Simulation summary

At the GGA-PBE level, rhombohedral BiGaZn$_6$ (R-3m) shows a density of states within about 0.2 eV of the Fermi energy of 0.349 states/eV per atom.

At the WC level, a two-dimensional crystal of LaTe$_6$Y shows a density of states within about 0.2 eV of the Fermi energy of 0.250 states/eV per atom.